Calculations on one impact of a neutral 50 eV Ar atom on β-Si3N4(0001), 6.0 nm⁻² NH2 + 6.0 nm⁻² NH, + 2.7 nm⁻² HCl (incident along the normal, on a line that passes 1.67 Å from Cl 1.9 Å above the top and 1.51 Å from H 0.5 Å above the top, slab at 0 K, at the moment of the greatest force on the projectile) with r²SCAN+rVV10 on r²SCAN geometries (remark: not checked against measurements; one trajectory, not a mean) yield a potential energy U, with U = 0 for the slab at rest and the projectile infinitely far away of 12.30 eV.
Calculations on the band of the symmetric C-H stretch of CH3 bonded to Si (3 modes per cell) at the reacting site after the step SiMe3(NMe2) → SiMe3* + NMe2* on bare α-quartz SiO2(0001), closed by siloxane bridges (1.4 nm² cell) with rev-vdW-DF2 (remark: not checked against measurements; the product may have lower forms) yield an infrared intensity I⊥ (per cell, field perpendicular to the surface plane) of 10 km/mol.
With r2SCAN meta-GGA, we obtain for an O atom (bonded to 1 Ga and 2 Zn; 2.56 Å from the defect) at an O vacancy holding one H (charge -1; as H on metal; the missing O was bonded to 1 Ga and 3 Zn; nearest metals Ga at 1.7 Å, Zn at 1.8 Å, Zn at 2.3 Å, Zn at 2.6 Å and Zn at 3.1 Å) in amorphous oxide of Ga and Zn in the atomic ratio 1:5 (remark: such values missed their lab check; a learned potential made the glass; it may ionize in a larger cell; metals trap two of the electrons, and in HSE06 such forms are almost never as stable as charge +1) a NQCC C_Q for ¹⁷O of 4.35 MHz and a quadrupolar asymmetry parameter ηQ of 0.65.
With DFT (PBEsol), we obtain for a 6-atom Ni cluster on bare RuO2(110) (lowest heaped or upright form) (remark: the slab's magnetism may be an artefact) a shortest intracluster Ni–Ni distance of 2.25 angstrom, a min. distance to a surface oxygen atom of 1.83 angstrom, a net Bader charge of the cluster of 2.03 e, a net spin magnetization of the cluster by Hirshfeld partitioning of 4.0 μB and an adhesion energy of the cluster to the support, without cluster relaxation energy (positive = attractive) of 10.92 eV.
Calculations on B on Nb's site in amorphous Ni60Nb40 (mean over sites) with r2SCAN meta-GGA (remark: a learned potential made the glass) yield a Bader effective charge of B, positive for electron loss of -0.69 e, a Bader volume of B of 10.8 Å3, a local moment on the B atom of 0 μB and a separation of the boron atom from its closest neighbor of 2.06 angstrom.
Calculations on atomic B on the Si-terminated tetragonal WSi2(112) surface (1.2 B atoms/nm², most stable site) with RPBE on rescaled rev-vdW-DF2 geometries (remark: the same calculation in rev-vdW-DF2 missed its lab check on pure metals; metastable, as a structure with a displaced host atom lies lower) yield a ΔE_B = E(B*) + (3/2) E(H2, gas) − E(*) − E(BH3, gas) of 0.37 eV.
With transition-state theory with Eckart tunneling on PW6B95-D3(BJ)//ωB97X-D3(BJ), we obtain for the gas-phase oxidative addition IrCp + H2O → IrHCp(OH) (remark: the same calculation in ωB97M-V missed its lab check on rates; needs a change of spin, so may be far slower; another path, which needs no crossing of spins, may set the rate; overstated, as the saddle lies below the reactants; may be far slower at low pressure; strong spin-orbit coupling is left out) a common logarithm of the limiting high-pressure second-order rate constant in cm³/(molecule·s) at 100 °C via the singlet pathway of -9.3, a common logarithm of the limiting high-pressure second-order rate constant in cm³/(molecule·s) at 200 °C via the singlet pathway of -9.3, a common logarithm of the limiting high-pressure second-order rate constant in cm³/(molecule·s) at 300 °C via the singlet pathway of -9.5 and a common logarithm of the limiting high-pressure second-order rate constant in cm³/(molecule·s) at 400 °C via the singlet pathway of -10.0.
With HSE06 hybrid DFT, we obtain for Be on Al's site next to a vacancy of N in wurtzite AlN (P63mc) (net spin 0 μB at charge 0 and 1 μB at charge -1) an acceptor ionization energy (0/-) of 5.09 eV and a (0/-) level's depth below the conduction band minimum of 0.51 eV.
Calculations on a Zn atom (bonded to 4 O; 1.96 Å from the defect) at an O vacancy with one H 3.9 Å away (charge +1; as H on metal; the missing O was bonded to 1 In and 3 Zn; the metals nearest to the vacant site are Zn at 2.0 Å, Zn at 2.1 Å, Zn at 2.4 Å, In at 2.5 Å and In at 3.0 Å) in amorphous In-Ga-Zn-O (In:Ga:Zn = 3:1:1) with HSE06 on r²SCAN geometries (remark: such values missed their lab check; a learned potential made the glass) yield a ⁶⁷Zn NMR quadrupolar coupling parameter C_Q of 27.7 MHz.
Calculations on a F–Pt defect pair (F_i–Pt_Si) in diamond cubic Si (Fd-3m) (net spin 1 μB at charge 0 and 0 μB at charge -1, in a metastable form at charge 0) with HSE06 hybrid DFT yield a ΔQ (0/-1) of 2.08 amu^½ Å and a maximum atomic displacement between charge states 0 and -1 of 0.13 angstrom.
Calculations on the gas-phase dissociative ionization e⁻ + InCl2(SMe) → InCl2 + SMe⁺ (rearranged) + 2 e⁻ with CCSD(T)//ωB97X-D3(BJ) (remark: not checked against measurements) yield a thermochemical threshold Eth(0 K) of 10.71 eV.
With r²SCAN on HSE06 geometries, we obtain for a Mg–F defect pair (Mg_Ga–F_N) in wurtzite GaN (P63mc) (charge 0, spin 1/2, about C1 symmetry, nucleus: N with 4 Ga at 1.94 to 1.95 Å, 1.95 Å from the atom with the most spin) (remark: this charge is never the stable one; in a test radical the isotropic part was over 25% off the all-electron value) an isotropic hyperfine parameter A_iso of ¹⁴N of 29.0 MHz and an axial part b of the ¹⁴N hyperfine interaction (A∥ = a_iso + 2b) of 3.02 MHz.
With HSE06 on r²SCAN geometries, we obtain for an O atom (bonded to 1 In, 1 Ga and 2 Zn at 1.98 to 2.15 Å) in amorphous In-Ga-Zn-O (In:Ga:Zn = 2:1:3) (defect-free, quenched sample 3) (remark: such values missed their lab check; a learned potential made the glass; the sign means little, as η is near 1) a NQCC C_Q for ¹⁷O of 2.55 MHz.
Calculations on gaseous SnCl(OH)3 (name: chlorotrihydroxotin) with binary-encounter-Bethe (BEB) theory on G0W0 levels//ωB97X-D3(BJ) (remark: this method missed its lab check) yield a maximum total electron-impact ionization cross section of 12.3 Å².
With r²SCAN on HSE06 geometries, we obtain for a Ti–N defect pair (Ti_Mg–N_O) in MgO (Fm-3m) (charge -1, spin 1, about C2 symmetry, nucleus: N with 5 Mg at 2.05 to 2.07 Å and 1 Ti at 2.08 Å, part of the defect, 2.08 Å from the atom with the most spin) (remark: in a test radical the isotropic part was over 25% off the all-electron value) an isotropic hyperfine parameter A_iso of ¹⁴N of -0.98 MHz and an axial part b of the ¹⁴N hyperfine interaction (A∥ = a_iso + 2b) of 0.94 MHz.
With RPBE ΔSCF on r²SCAN+rVV10 geometries, we obtain for a C atom (bonded to 3 H and Si; one of 3 alike) of intact adsorbed SiMe3(NMe2) on pristine CoSi2(111) terminated by a complete Si–Co–Si triple layer (coverage 0.91 per nm²) (remark: not checked against measurements; the hole is probably overscreened in this small cell) a core-level C 1s binding-energy shift (relative to C bonded to 3 H and Si in gaseous SiMe3(NMe2), after adding the adsorbate-free surface's work function) of -0.17 eV.
With PBE0-D3(BJ)/SMD//B3LYP-D4, we obtain for water-induced Zr–O bond scission in aqueous Zr(OH)3-OZr(OH)3 (a molecular model of ZrO2) (6 further explicit waters, in pure water, hydrolysis) (remark: this method missed its lab check; includes the metal's uptake of water; the metal may hold too few waters; forms with a further bridge, which can be much lower, were left out) a ΔG(separated reactants → reactant complex) at 25 °C of -74.2 kJ/mol, a G(TS) − ΣG(isolated reactants) for Zr–O bond cleavage at 25 °C of -37.9 kJ/mol and a Gibbs free energy of the product complex relative to the separated reactants at 25 °C of -45.7 kJ/mol.
With harmonic transition-state theory on r²SCAN+rVV10//rev-vdW-DF2, we obtain for CHCHCCHCHCHCCH* dissociation into CHCCHCHCHCCH* and CH* on Rh(100) (remark: the same calculation in rev-vdW-DF2 missed its lab check on barriers) a decadic logarithm of the forward rate coefficient in s⁻¹ at 200 °C of 1.7, a decadic logarithm of the forward rate coefficient in s⁻¹ at 300 °C of 3.8, a decadic logarithm of the forward rate coefficient in s⁻¹ at 400 °C of 5.3 and a lg(k_rev/s⁻¹) at 300 °C, site-normalised, unit coverages of -2.9.
Calculations on an O atom (bonded to 3 Ga; 2.90 Å from the defect) at an O vacancy holding one H (charge -1; as H on metal; the missing O was bonded to 1 In and 2 Ga; nearest metals Ga at 1.7 Å, Ga at 1.9 Å, In at 2.2 Å, In at 3.2 Å and Ga at 3.5 Å) in amorphous oxide of In and Ga in the atomic ratio 1:2 with r2SCAN meta-GGA (remark: such values missed their lab check; a learned potential made the glass; the structure isn't a minimum in HSE06; metals trap two of the electrons, and in HSE06 such forms are almost never as stable as charge +1) yield a NQCC C_Q for ¹⁷O of 6.29 MHz and a quadrupolar asymmetry parameter ηQ of 0.17.
With G0W0@ωB97X-D3(BJ)//ωB97X-D3(BJ), we obtain for gaseous HfCp(OH)3 (name: (cyclopentadienyl)trihydroxohafnium) (remark: not checked against measurements) a binding energy of occupied level 1 counted down from the HOMO, degenerate levels counted once of 9.1 eV, a binding energy of occupied level 2 counted down from the HOMO, degenerate levels counted once of 10.7 eV, a binding energy of occupied level 3 counted down from the HOMO, degenerate levels counted once of 11.0 eV, a binding energy of occupied level 4 counted down from the HOMO, degenerate levels counted once of 11.9 eV, a binding energy of occupied level 5 counted down from the HOMO, degenerate levels counted once of 13.4 eV and a binding energy of occupied level 6 counted down from the HOMO, degenerate levels counted once of 13.5 eV.
With HSE06 hybrid DFT, we obtain for a vacancy–F defect pair (V_La–F_O) in rhombohedral LaAlO3 (R-3c) (in its lowest form at each charge) (remark: rough, as the host's stress is far from linear; the supercell may bias an open shell's anisotropy; not checked against measurements) a lowest eigenvalue of the elastic dipole tensor in charge state -1, with the Fermi level at the VBM (positive for lattice expansion) of -3.5 eV, a P2 (principal elastic dipole components ordered P1 ≤ P2 ≤ P3, positive = expansive), q = -1, EF = E_VBM of -0.2 eV and a maximum principal elastic dipole, charge -1, EF − E_VBM = 0 (positive for expansion) of 2.6 eV.
Calculations on a Ga atom (neighbours O at 1.87, 1.88 and 1.89 Å; H at 1.55 Å; nearest metal Zn at 2.80 Å; 1.55 Å from the defect) at an O vacancy holding one H (charge +1; as H on metal; the missing O was bonded to 1 In and 2 Ga; nearest metals Ga at 1.6 Å, Ga at 2.8 Å, In at 2.8 Å, In at 2.9 Å and Zn at 3.2 Å) in amorphous In-Ga-Zn-O (In:Ga:Zn = 1:2:1) with HSE06 ΔSCF on r²SCAN geometries (remark: not checked against measurements; a learned potential made the glass; without the cell's charged background, about 0.2 eV higher per unit of positive charge) yield a XPS chemical shift ΔEb of the Ga 2p level relative to its mean in the defect-free film of -0.11 eV.
With r2SCAN meta-GGA, we obtain for a Ga atom (bonded to 4 O; 3.13 Å from the defect) at an O vacancy holding two H (charge 0; as two H on metals; the missing O was bonded to 2 Ga and 1 Zn; nearest metals Ga at 1.7 Å, Ga at 1.9 Å, Zn at 2.0 Å, Zn at 3.0 Å and Ga at 3.1 Å) in amorphous oxide of Ga and Zn in the atomic ratio 2:1 (remark: not checked against measurements; a learned potential made the glass; with the core hole its sign may differ) an initial-state Ga 1s core-level shift (CLS) from the mean Ga binding energy in the defect-free film of -0.16 eV and an initial-state ΔBE(Ga 1s) vs. the same atom without the defect of 0.04 eV.
With PBE0-D3(BJ)/SMD//B3LYP-D4, we obtain for water-induced In–N bond scission in aqueous In(NH2)2(NH3)-NHIn(NH2)2(NH3) (a molecular model of InN) (3 further explicit waters, in pure water, hydrolysis) (remark: this method missed its lab check; the change with temperature is unreliable; the metal has fewer neighbors than in many solids, so may react far more easily than its film; the metal may hold too few waters; ωB97M-V's barriers on metals are below measured ones; forms with a further bridge, which can be much lower, were left out) a per-bond log10 TST rate (rate in s⁻¹) in water alone at T = 80 °C of 6.8 and a per-bond log10 TST rate (rate in s⁻¹) in water alone at T = 160 °C of 7.9.